Calculated properties

Calculations on Sc4CoNi3 (P4/mmm) with PET-OMat-S (machine-learned potential) yield a softest optical mode frequency at q = 0 (negative if unstable) of 75.21 cm-1.
With HSE06 hybrid DFT, we obtain for cubic ZrMg6O8 (Fm-3m) a calculated widest gap in the density of states around EF of 6.223 eV and a calculated energy of the lowest unoccupied state relative to the highest occupied state of 6.223 eV.
Calculations on rhombohedral VScO3 (R3c) with PET-OMat-S (machine-learned potential) yield a transverse elastic wave velocity in the polycrystal of 3.925 km/s and a Debye temperature ΘD from the average sound velocity of 585.3 K.
With DFT (PBEsol), we obtain for a neutral missing Pd atom (v_Pd) (6-fold site) in monoclinic Pd3Ca2Sb2 (C2/m) (28-atom cell, μi = μi(pure element)) a defect formation enthalpy ΔHf of 1.32 eV.
With vdW-DF2, we obtain for monoclinic PtRhSr4 (C2/c) a D(E) averaged from about 0.4 eV below to about 0.4 eV above EF of 0.475 states/eV per atom.
With PBEsol+D3(BJ), we obtain for the (010) surface of orthorhombic MgSrH4 (Cmc21) (film thickness 13.3 Å) (remark: doubtful: it includes the strain energy of another functional's geometry) a specific surface energy of 0.63 J m-2.
Calculations on monoclinic WV2Si3Ge3 (C2) with MACE-MPA-0 (machine-learned potential) yield a transverse elastic wave velocity in the polycrystal of 4.130 km/s and a Debye temperature ΘD from the average sound velocity of 567.9 K.
Calculations on a neutral missing As atom (v_As) in rhombohedral B4P2AsSb (R3m) (72-site supercell) with r2SCAN meta-GGA yield an average outward relaxation of the first-neighbor shell around the defect of 0.142 angstrom and a largest displacement of a host atom of 0.149 angstrom.